According to PBEsol, a two-dimensional crystal of TeMoO6 (+4.5% biaxial strain in its plane) has an energy relative to the unstrained structure of 28.96 meV/atom and an avg. in-plane σ2D (tension > 0) of 5.107 N/m.